DFT results

We ran PET-OMat-S (machine-learned potential) on Zn2STe (space group P-4m2) (+3.6% biaxial strain in the (001) plane) and found that its strain energy is 13.65 meV per atom and its average in-plane stress (tensile positive) is 2.331 GPa.
We ran RPBE on diamond (C) (+1.6% biaxial strain parallel to (001), zero out-of-plane strain) and found that its strain energy is 9.561 meV per atom and its average in-plane stress (tensile positive) is 17.22 GPa.
When MgZn2O3 (space group I4/mmm) (-2.25% uniaxial strain along [001], other dimensions held) is calculated with GGA-PBEsol, the strain energy is 5.408 meV per atom.
We ran LDA on zinc-blende SiC (+4.5% uniaxial strain parallel to [111]) and found that its strain energy is 32.26 meV per atom and its uniaxial stress (tension positive) is 22.67 GPa.
We ran GGA-PBEsol on δ-Al₃Ni₂ (+1% uniaxial strain parallel to [0001]) (remark: doubtful) and found that its strain energy is 1.242 meV per atom.
When wurtzite ZnTe (-2.4% equibiaxial strain in (0001)) is calculated with PET-MAD-S 1.6 (machine-learned potential), the strain energy is 10.97 meV per atom and the average in-plane stress (tensile positive) is -2.663 GPa.
When alpha-GeTe (space group R3m) (-1% biaxial strain in the (0001) plane) is calculated with GGA-PBE, the strain energy is 1.740 meV per atom and the average in-plane stress (tensile positive) is -0.909 GPa.
When tetragonal AlBP₂ (space group P-4m2, tetragonal) (uniaxial [100] strain of +2%, laterally clamped) is calculated with PET-OMAD-S (machine-learned potential), the strain energy is 3.653 meV per atom and the uniaxial stress (tension positive) is 3.740 GPa.
When ceria (CeO₂) (+1% uniaxial strain parallel to [111]) is calculated with LAK, the strain energy is 0.393 meV per atom and the uniaxial stress (tension positive) is 1.304 GPa.
When tetragonal RuO₂ (space group P4₂/mnm, tetragonal) (+1% uniaxial strain parallel to [110]) is calculated with PET-OMat-S (machine-learned potential), the strain energy is 1.277 meV per atom and the uniaxial stress (tension positive) is 3.875 GPa.
We ran revPBE+D3 on zinc-blende AlSb (-3% uniaxial strain parallel to [110]) and found that its strain energy is 7.109 meV per atom and its uniaxial stress (tension positive) is -2.585 GPa.
We ran RPBE on CdZnS2 (space group P-4m2) (-1.2% biaxial strain in the (001) plane) and found that its strain energy is 1.446 meV per atom and its average in-plane stress (tensile positive) is -0.780 GPa.
We ran EAM (force field) on D022 TiAl₃ (+0.75% equibiaxial strain in (001)) (remark: doubtful: it relaxed to a cell whose proportions differ from the given one's by over 8%) and found that its strain energy is 0.869 meV per atom and its average in-plane stress (tensile positive) is 1.090 GPa.
When t-ZrO₂ (+1% uniaxial strain parallel to [110]) is calculated with rigid-ion Morse (force field) (remark: doubtful), the strain energy is 2.153 meV per atom and the uniaxial stress (tension positive) is 6.249 GPa.
We ran Stillinger-Weber (force field) on CdZnSe2 (space group P-4m2) (-1% uniaxial strain along [001]) and found that its strain energy is 0.504 meV per atom and its uniaxial stress (tension positive) is -0.639 GPa.
We ran Tersoff (force field) on SiGe (space group P-6m2) (-2.4% biaxial strain in the (10-10) plane) and found that its strain energy is 14.89 meV per atom and its average in-plane stress (tensile positive) is -4.811 GPa.
When cubic Mg₂Si (space group Fm-3m, cubic) (+3% uniaxial strain parallel to [001]) is calculated with PET-OMat-S (machine-learned potential), the strain energy is 6.642 meV per atom and the uniaxial stress (tension positive) is 3.120 GPa.
We ran PET-MAD-S 1.6 (machine-learned potential) on trigonal BeZnSeTe (space group P3m1, trigonal) (-1.5% equibiaxial strain in (0001)) and found that its strain energy is 4.281 meV per atom and its average in-plane stress (tensile positive) is -2.076 GPa.
When D022 TaAl₃ (-3.6% equibiaxial strain in (110)) is calculated with EAM (force field), the strain energy is 29.84 meV per atom and the average in-plane stress (tensile positive) is -8.113 GPa.
When trigonal ordered AlP₀.₅Sb₀.₅ (space group P3m1, trigonal) (-4.5% equibiaxial strain in (0001)) is calculated with GGA-PBEsol, the strain energy is 48.17 meV per atom and the average in-plane stress (tensile positive) is -7.181 GPa.
When tetragonal Al₂BAs₃ (space group I-4m2, tetragonal) (-0.5% equibiaxial strain in (110)) is calculated with GGA-PBEsol, the strain energy is 0.478 meV per atom and the average in-plane stress (tensile positive) is -0.722 GPa.
When hexagonal LaAuGe (space group P6₃mc, hexagonal) (+1.5% biaxial strain parallel to (0001), zero out-of-plane strain) is calculated with r²SCAN+SOC, the strain energy is 7.659 meV per atom and the average in-plane stress (tensile positive) is 3.357 GPa.
We ran GGA-PBE on rock-salt LiF (+1% uniaxial strain parallel to [001]) and found that its strain energy is 0.205 meV per atom and its uniaxial stress (tension positive) is 0.792 GPa.
We ran GGA-PBE on trigonal InGaAlN₃ (space group P3m1, trigonal) (-0.8% equibiaxial strain in (0001)) and found that its strain energy is 2.048 meV per atom and its average in-plane stress (tensile positive) is -2.858 GPa.
When MgZnO2 (space group R-3m) (+4.5% biaxial strain in the (0001) plane) is calculated with rigid-ion Morse (force field), the strain energy is 38.57 meV per atom and the average in-plane stress (tensile positive) is 13.70 GPa.
When zinc-blende GaAs (space group F-43m, cubic) (+1.2% uniaxial strain parallel to [110]) is calculated with GFN1-xTB (tight binding), the strain energy is 0.812 meV per atom and the uniaxial stress (tension positive) is 0.894 GPa.
When rock-salt HfN (space group Fm-3m, cubic) (+3% biaxial strain parallel to (001), zero out-of-plane strain) is calculated with SevenNet-0 (machine-learned potential), the strain energy is 38.85 meV per atom and the average in-plane stress (tensile positive) is 16.52 GPa.
We ran GGA-PBEsol on cubic CdS (space group F-43m, cubic) (+1.2% equibiaxial strain in (001)) (remark: doubtful) and found that its strain energy is 0.916 meV per atom.
When hcp Mg (space group P63/mmc) (+4.5% biaxial strain in the (10-10) plane, other dimensions held) is calculated with PET-OMAD-S (machine-learned potential), the strain energy is 21.03 meV per atom and the average in-plane stress (tensile positive) is 3.019 GPa.
When hcp Li (space group P63/mmc) (+3% uniaxial strain along [0001]) is calculated with revPBE+D3(BJ) (remark: doubtful: the k-mesh, or the interpolation on it, may be too coarse), the strain energy is 1.544 meV per atom and the uniaxial stress (tension positive) is 1.234 GPa.
When antifluorite Li₂O (+0.75% shear, axes [001] and [110]) is calculated with GGA-PBE, the strain energy is 0.084 meV per atom and the shear stress is 0.423 GPa.
We ran PET-OMat-S (machine-learned potential) on theta-TaN (space group P-6m2) (+1.5% uniaxial strain along [1-100]) and found that its strain energy is 4.308 meV per atom and its uniaxial stress (tension positive) is 8.326 GPa.